Simulation summary

CaTi2WO8 (C2/m) by MGGAC -> harmonic mean of the directional hole effective masses 2.099 m_e
Pt2B(010) (Fddd), thickness t = 10.7 Å by DFT (PBEsol) -> N(E) within ~0.2 eV of EF 0.379 states/eV per atom
SnGe11 (R3), N substituting for Ge (site 2 of 7), 1 in 44 by hybrid DFT (HSE06) -> N(E) within ~0.4 eV of EF 0.068 states/eV per atom
In2NbTa2S6 (C2), neutral interstitial S, 33-atom cell, μi = μi(pure element) by DFT (PBEsol) -> energy of formation 0.5 eV
Sb5Se8(001) (F-43m), thickness t = 5.8 Å by DFT (r2SCAN) -> computed VBM–CBM gap 0.0 eV
Au4Y(001) (C2/m), thickness t = 9.4 Å by DFT (r2SCAN) -> surface energy per unit area 1.1 J/m^2
GaZnPdRu(110) (F-43m), thickness t = 4.2 Å by hybrid DFT (HSE06) -> computed VBM–CBM gap 0.0 eV
Mo5Ir4Rh (P4/mmm) by hybrid DFT (HSE06) -> computed VBM–CBM gap 0.0 eV
Al2NiSc(001) (Cmcm), thickness t = 16.6 Å by hybrid DFT (HSE06) -> N(E) within ~0.2 eV of EF 0.328 states/eV per atom
BiSrO2Br (P2_1/m) by r²SCAN+rVV10 -> E_form -2.2 eV/atom
CdAg2SiTe4(100) (I-42m), thickness t = 9.4 Å by DFT (PBEsol) -> surface energy per unit area 0.5 J/m^2
AlHf4C3 (P6_3/mmc) by DFT (LDA) (remark: doubtful: it includes the strain energy of another functional's geometry) -> E_form -0.9 eV/atom
GaZnAg2Sc4 (R-3m) by MACE-MPA-0 (machine-learned potential) -> C44 28.39 GPa, Hill-averaged Poisson ratio 0.291, longitudinal wave speed cL in a polycrystal 4.483 km s⁻¹, aggregate shear-wave velocity VS 2.434 km s⁻¹, θD from the mean sound velocity 299.5 K
GaInSSe (R3m) by M05-2X -> computed largest spacing between adjacent energy levels near the Fermi level 3.853 eV, computed occupied-unoccupied gap 3.853 eV
Ga2ScYN4 (P2/m), neutral Sc vacancy, 32 atoms per supercell by DFT (r2SCAN) -> computed largest spacing between adjacent energy levels near the Fermi level 2.090 eV, computed occupied-unoccupied gap 0.000 eV
Al3Ga4InN8 (P3m1), neutral Al vacancy (site 1 of 3), 48 atoms per supercell by PBEsol+D3 (remark: doubtful: the moment doesn't fit the electron count, so bands are partly filled on this k-mesh) -> total spin magnetic moment of the cell 2.831 μB, largest atomic spin magnetic moment 0.564 μB